Calculated properties

bare Ni(111), ordered monolayer of the carboxylic acid C12H25NO2 (R-COOH → RCOO* + ½ H2, R = 11-aminoundecyl), 3.85 molecules per nm², 1 per cell / r²SCAN+rVV10 on rev-vdW-DF2 geometries (remark: not checked against measurements) / SAM formation energy per molecule vs the unfunctionalized surface and gas-phase precursor (negative if exothermic): -2.17 eV / bare-substrate work function: 5.00 eV
pristine Pt(111), ordered monolayer of the alkyne C12H5F17 (R-C≡CH → RCC* + ½ H2, R = 1H,1H,2H,2H-perfluorodecyl), coverage 2.5 molecules nm⁻², 1 per surface cell / r²SCAN+rVV10 on rev-vdW-DF2 geometries (remark: not checked against measurements) / SAM formation energy per molecule vs the unfunctionalized surface and gas-phase precursor (negative if exothermic): -2.59 eV / bare-substrate work function: 5.84 eV
pristine Al(111), ordered monolayer of the phosphonic acid C10H6F17O3P (R-PO(OH)2 → RPO3H* + ½ H2, R = 1H,1H,2H,2H-perfluorodecyl), coverage 2.42 molecules nm⁻², 1 per surface cell / BEEF-vdW on rev-vdW-DF2 geometries (remark: not checked against measurements; a thicker slab binds a little more weakly) / SAM formation energy per molecule vs the unfunctionalized surface and gas-phase precursor (negative if exothermic): -2.99 eV
bare GeO2(110) in the rutile structure, ordered monolayer of the sulfonic acid C12H26O3S (R-SO3H → RSO3* + H*, R = dodecyl, H* on a surface anion), coverage 4.2 molecules nm⁻², 3 per surface cell / r²SCAN+rVV10 on rev-vdW-DF2 geometries (remark: not checked against measurements; sensitive to the slab's thickness; not every molecule is bonded to the surface) / SAM formation energy per molecule vs the unfunctionalized surface and gas-phase precursor (negative if exothermic): -2.99 eV